Relaxed structures from a DFT study of Al(C2H5) adsorbed on Al/Cu-terminated θ-CuAl2(101)

They can include metastable forms and reference structures, such as a clean host or a free molecule. Learned potentials proposed many of the starting structures, and made any amorphous part.

A slab (Al49C2Cu24H5), relaxed in rev-vdW-DF2 with the first 30 atoms held:
80
Lattice="12.0884 0 0 -3.0221 11.6434 0 0 0 25" pbc="T T F"
Al 3.979 2.763 6
Al 10.023 2.763 6
Al 0.957 6.644 6
Al 7.001 6.644 6
Al -2.065 10.525 6
Al 3.979 10.525 6
Cu 0 1.254 6.348
Cu 6.044 1.254 6.348
Cu 3.022 5.135 6.348
Cu 9.066 5.135 6.348
Cu 0 9.016 6.348
Cu 6.044 9.016 6.348
Al 0.957 3.626 6.696
Al 7.001 3.626 6.696
Al 3.979 7.507 6.696
Al 10.023 7.507 6.696
Al 0.957 11.388 6.696
Al 7.001 11.388 6.696
Al 2.065 1.235 7.896
Al 8.11 1.235 7.896
Al -0.957 5.116 7.896
Al 5.088 5.116 7.896
Al 2.065 8.997 7.896
Al 8.11 8.997 7.896
Cu 3.022 3.607 8.244
Cu 9.066 3.607 8.244
Cu 0 7.488 8.244
Cu 6.044 7.488 8.244
Cu 3.022 11.369 8.244
Cu 9.066 11.369 8.244
Al 5.083 2.078 8.587
Al 11.117 2.085 8.606
Al 2.046 5.964 8.588
Al 8.089 5.959 8.599
Al -0.979 9.838 8.587
Al 5.074 9.845 8.592
Al 3.979 7.443 9.748
Al 0.969 11.316 9.746
Al 0.966 3.575 9.753
Al 7.008 3.574 9.778
Al 10.041 7.445 9.764
Al 7.009 11.332 9.763
Cu 3.013 2.029 10.113
Cu 6.024 5.912 10.147
Cu 3.012 9.809 10.146
Cu 9.051 2.049 10.153
Cu -0.005 5.926 10.162
Cu 9.05 9.803 10.154
Al 4.002 4.392 10.416
Al 0.973 0.488 10.506
Al 7.018 0.497 10.512
Al 10.012 4.388 10.5
Al 0.966 8.261 10.504
Al 7.008 8.252 10.505
Al 5.04 1.977 11.639
Al 11.082 2.009 11.663
Al 2.025 5.885 11.696
Al 8.042 5.859 11.663
Al -1.007 9.738 11.654
Al 5.047 9.762 11.65
Cu 3.045 0.409 12.01
Cu 9.091 0.43 12.041
Cu -0.018 4.314 12.026
Cu 3.037 8.199 12.029
Cu 9.072 8.175 12.034
Cu 5.997 4.303 12.101
Al 1.661 2.538 12.281
Al 7.728 2.546 12.347
Al 4.788 6.524 12.303
Al 1.655 10.272 12.341
Al 7.71 10.282 12.341
Al -1.383 6.389 12.366
Al 3.767 4.135 13.285
C 3.578 4.039 15.266
H 3.779 2.989 15.543
H 2.519 4.229 15.509
H 5.565 4.818 15.773
H 4.292 6.05 15.767
C 4.506 4.999 16.017
H 4.398 4.894 17.109

A slab (Al49C2Cu24H5), relaxed in rev-vdW-DF2 with the first 30 atoms held:
80
Lattice="12.0884 0 0 -3.0221 11.6434 0 0 0 25" pbc="T T F"
Al 3.979 2.763 6
Al 10.023 2.763 6
Al 0.957 6.644 6
Al 7.001 6.644 6
Al -2.065 10.525 6
Al 3.979 10.525 6
Cu 0 1.254 6.348
Cu 6.044 1.254 6.348
Cu 3.022 5.135 6.348
Cu 9.066 5.135 6.348
Cu 0 9.016 6.348
Cu 6.044 9.016 6.348
Al 0.957 3.626 6.696
Al 7.001 3.626 6.696
Al 3.979 7.507 6.696
Al 10.023 7.507 6.696
Al 0.957 11.388 6.696
Al 7.001 11.388 6.696
Al 2.065 1.235 7.896
Al 8.11 1.235 7.896
Al -0.957 5.116 7.896
Al 5.088 5.116 7.896
Al 2.065 8.997 7.896
Al 8.11 8.997 7.896
Cu 3.022 3.607 8.244
Cu 9.066 3.607 8.244
Cu 0 7.488 8.244
Cu 6.044 7.488 8.244
Cu 3.022 11.369 8.244
Cu 9.066 11.369 8.244
Al 5.068 2.078 8.598
Al 11.112 2.082 8.588
Al 2.053 5.965 8.593
Al 8.087 5.957 8.587
Al -0.961 9.84 8.589
Al 5.071 9.847 8.604
Al 0.956 3.564 9.745
Al 10.034 7.435 9.746
Al 7.019 3.564 9.764
Al 3.988 7.452 9.763
Al 0.965 11.336 9.78
Al 7.009 11.333 9.751
Cu 3.005 2.031 10.146
Cu -0.01 5.93 10.145
Cu 9.058 9.791 10.114
Cu 9.061 2.043 10.162
Cu 6.028 5.921 10.154
Cu 3.006 9.811 10.153
Al 0.986 0.509 10.413
Al 6.993 0.503 10.501
Al 3.987 4.371 10.504
Al 10.03 4.383 10.503
Al 7.017 8.248 10.504
Al 0.969 8.264 10.514
Al 2.024 5.882 11.65
Al 5.024 1.977 11.661
Al 11.097 2.011 11.677
Al 8.059 5.856 11.656
Al -1.01 9.742 11.652
Al 5.037 9.768 11.661
Cu 9.057 0.431 12.027
Cu 0.014 4.322 12.028
Cu 6.05 4.293 12.035
Cu 3.045 8.192 12.041
Cu 9.087 8.17 12.012
Cu 2.974 0.425 12.107
Al 1.781 2.665 12.295
Al -1.367 6.393 12.342
Al 4.689 6.402 12.342
Al 1.684 10.309 12.348
Al 7.698 10.285 12.279
Al 7.685 2.507 12.366
Al 0.744 0.29 13.269
C 0.378 0.246 15.228
H 10.287 0.482 15.171
H 11.168 2.007 15.361
H -2.642 10.831 15.541
C 11.169 0.943 15.646
H 1.255 0.721 15.702
H 11.016 0.895 16.736

A slab (Al49C2Cu24H5), relaxed in rev-vdW-DF2 with the first 30 atoms held:
80
Lattice="12.0884 0 0 -3.0221 11.6434 0 0 0 25" pbc="T T F"
Al 3.979 2.763 6
Al 10.023 2.763 6
Al 0.957 6.644 6
Al 7.001 6.644 6
Al -2.065 10.525 6
Al 3.979 10.525 6
Cu 0 1.254 6.348
Cu 6.044 1.254 6.348
Cu 3.022 5.135 6.348
Cu 9.066 5.135 6.348
Cu 0 9.016 6.348
Cu 6.044 9.016 6.348
Al 0.957 3.626 6.696
Al 7.001 3.626 6.696
Al 3.979 7.507 6.696
Al 10.023 7.507 6.696
Al 0.957 11.388 6.696
Al 7.001 11.388 6.696
Al 2.065 1.235 7.896
Al 8.11 1.235 7.896
Al -0.957 5.116 7.896
Al 5.088 5.116 7.896
Al 2.065 8.997 7.896
Al 8.11 8.997 7.896
Cu 3.022 3.607 8.244
Cu 9.066 3.607 8.244
Cu 0 7.488 8.244
Cu 6.044 7.488 8.244
Cu 3.022 11.369 8.244
Cu 9.066 11.369 8.244
Al 5.066 2.076 8.587
Al 11.118 2.083 8.592
Al 2.05 5.966 8.605
Al 8.105 5.959 8.588
Al -0.976 9.84 8.599
Al 5.068 9.845 8.588
Al 7.013 3.554 9.746
Al 7 11.325 9.746
Al 0.965 3.57 9.763
Al 3.988 7.454 9.752
Al 10.03 7.455 9.779
Al 0.975 11.326 9.764
Cu 9.056 2.047 10.146
Cu 6.036 5.91 10.113
Cu 9.047 9.793 10.147
Cu 3.006 2.041 10.154
Cu -0.016 5.93 10.153
Cu 3.018 9.806 10.162
Al 7.027 8.273 10.415
Al 0.965 0.489 10.505
Al 7.01 0.499 10.504
Al 3.995 4.368 10.504
Al 10.039 4.38 10.513
Al 0.948 8.267 10.501
Al 11.091 2 11.649
Al 8.06 5.859 11.644
Al 5.037 1.976 11.654
Al 2.016 5.888 11.662
Al -1.023 9.739 11.662
Al 5.048 9.769 11.693
Cu 3.028 0.412 12.034
Cu 9.08 0.439 12.029
Cu 0.024 4.311 12.041
Cu 6.066 4.29 12.011
Cu 3.009 8.194 12.027
Cu 9.017 8.185 12.105
Al 1.666 2.521 12.341
Al 7.699 2.511 12.341
Al -1.338 6.428 12.347
Al 4.68 6.411 12.277
Al 7.817 10.416 12.299
Al 1.64 10.269 12.366
Al 6.789 8.037 13.281
H 4.357 7.496 15.32
C 6.505 7.927 15.251
H 4.745 9.217 15.461
H 6.839 6.92 15.556
C 5.084 8.208 15.743
H 7.224 8.644 15.684
H 5.014 8.132 16.84

A slab (Al49C2Cu24H5), relaxed in rev-vdW-DF2 with the first 30 atoms held:
80
Lattice="12.0884 0 0 -3.0221 11.6434 0 0 0 25" pbc="T T F"
Al 3.979 2.763 6
Al 10.023 2.763 6
Al 0.957 6.644 6
Al 7.001 6.644 6
Al -2.065 10.525 6
Al 3.979 10.525 6
Cu 0 1.254 6.348
Cu 6.044 1.254 6.348
Cu 3.022 5.135 6.348
Cu 9.066 5.135 6.348
Cu 0 9.016 6.348
Cu 6.044 9.016 6.348
Al 0.957 3.626 6.696
Al 7.001 3.626 6.696
Al 3.979 7.507 6.696
Al 10.023 7.507 6.696
Al 0.957 11.388 6.696
Al 7.001 11.388 6.696
Al 2.065 1.235 7.896
Al 8.11 1.235 7.896
Al -0.957 5.116 7.896
Al 5.088 5.116 7.896
Al 2.065 8.997 7.896
Al 8.11 8.997 7.896
Cu 3.022 3.607 8.244
Cu 9.066 3.607 8.244
Cu 0 7.488 8.244
Cu 6.044 7.488 8.244
Cu 3.022 11.369 8.244
Cu 9.066 11.369 8.244
Al 5.066 2.076 8.587
Al 11.119 2.083 8.592
Al 2.049 5.966 8.604
Al 8.105 5.959 8.588
Al -0.976 9.841 8.598
Al 5.068 9.844 8.588
Al 7.012 3.554 9.746
Al 7 11.326 9.745
Al 0.966 3.57 9.763
Al 3.987 7.452 9.751
Al 10.031 7.455 9.78
Al 0.975 11.326 9.764
Cu 9.056 2.049 10.145
Cu 6.036 5.91 10.114
Cu 9.049 9.793 10.146
Cu 3.006 2.041 10.154
Cu -0.016 5.93 10.153
Cu 3.017 9.805 10.162
Al 7.03 8.272 10.413
Al 0.965 0.49 10.504
Al 7.008 0.502 10.503
Al 3.995 4.367 10.504
Al 10.036 4.382 10.514
Al 0.95 8.266 10.501
Al 11.091 2.001 11.65
Al 5.037 1.976 11.656
Al 2.015 5.888 11.661
Al 8.058 5.86 11.65
Al -1.02 9.739 11.66
Al 5.052 9.773 11.68
Cu 3.029 0.413 12.035
Cu 9.08 0.441 12.028
Cu 0.024 4.311 12.041
Cu 6.066 4.29 12.012
Cu 3.013 8.194 12.028
Cu 9.02 8.187 12.106
Al 1.667 2.521 12.342
Al 7.699 2.512 12.342
Al -1.337 6.427 12.348
Al 4.677 6.406 12.279
Al 7.824 10.425 12.296
Al 1.641 10.27 12.366
Al 6.791 8.05 13.27
C 6.436 7.992 15.231
H 4.263 8.285 15.189
H 5.185 9.785 15.391
H 6.412 6.931 15.532
H 7.328 8.44 15.704
C 5.159 8.718 15.664
H 5.011 8.661 16.755

A slab (Al49C2Cu24H5), relaxed in rev-vdW-DF2 with the first 30 atoms held:
80
Lattice="12.0884 0 0 -3.0221 11.6434 0 0 0 25" pbc="T T F"
Al 3.979 2.763 6
Al 10.023 2.763 6
Al 0.957 6.644 6
Al 7.001 6.644 6
Al -2.065 10.525 6
Al 3.979 10.525 6
Cu 0 1.254 6.348
Cu 6.044 1.254 6.348
Cu 3.022 5.135 6.348
Cu 9.066 5.135 6.348
Cu 0 9.016 6.348
Cu 6.044 9.016 6.348
Al 0.957 3.626 6.696
Al 7.001 3.626 6.696
Al 3.979 7.507 6.696
Al 10.023 7.507 6.696
Al 0.957 11.388 6.696
Al 7.001 11.388 6.696
Al 2.065 1.235 7.896
Al 8.11 1.235 7.896
Al -0.957 5.116 7.896
Al 5.088 5.116 7.896
Al 2.065 8.997 7.896
Al 8.11 8.997 7.896
Cu 3.022 3.607 8.244
Cu 9.066 3.607 8.244
Cu 0 7.488 8.244
Cu 6.044 7.488 8.244
Cu 3.022 11.369 8.244
Cu 9.066 11.369 8.244
Al 5.071 2.085 8.604
Al 11.127 2.078 8.588
Al 2.046 5.959 8.598
Al 8.091 5.963 8.588
Al -0.97 9.846 8.592
Al 5.065 9.838 8.587
Al 10.022 7.445 9.746
Al 7.013 11.316 9.746
Al 0.965 3.574 9.779
Al 7.009 3.572 9.751
Al 3.998 7.445 9.764
Al 0.966 11.332 9.763
Cu 9.058 2.029 10.114
Cu -0.018 5.912 10.146
Cu 9.056 9.811 10.146
Cu 3.006 2.048 10.152
Cu 6.04 5.924 10.163
Cu 3.006 9.803 10.154
Al 10.051 4.392 10.413
Al 0.971 0.5 10.514
Al 7.017 0.486 10.504
Al 3.972 4.385 10.501
Al 0.965 8.252 10.504
Al 7.009 8.263 10.503
Al 11.081 1.979 11.647
Al -0.998 9.763 11.65
Al 5.037 2.006 11.661
Al 2.002 5.858 11.66
Al 8.074 5.89 11.685
Al 5.037 9.738 11.655
Cu 3.046 0.429 12.041
Cu 9.088 0.409 12.012
Cu 6.034 4.312 12.027
Cu 3.029 8.175 12.034
Cu 9.08 8.202 12.028
Cu -0.046 4.305 12.104
Al 1.685 2.546 12.347
Al 7.699 2.525 12.279
Al -1.243 6.542 12.297
Al 1.667 10.283 12.341
Al 7.699 10.274 12.341
Al 4.663 6.388 12.366
Al 9.815 4.166 13.271
C 9.486 4.078 15.235
H 7.295 4.161 15.228
H 8.071 5.741 15.427
H 9.571 3.019 15.531
H 10.338 4.609 15.696
C 8.152 4.675 15.692
H 8.028 4.598 16.785
